First-principles data

α-cristobalite SiO2(101) with 4.9 single silanols per nm², band of the O-H stretch of OH bonded to Ga and Hf (one mode per cell) at the reacting site after the step Hf-O-H* + GaMe3 → Hf-O-GaMe2* + CH4 (earlier: HfCl4 binds at O-H and loses Cl as HCl, then H2O replaces the grafted group's Cl with OH, releasing HCl (three times)), 1.6 nm² cell by r²SCAN+rVV10 (remark: the product may have lower forms) → mean length of the stretching bonds 0.958 Å, Cartesian force constant between the bond's two atoms (along the bond) 51.3 eV/Å²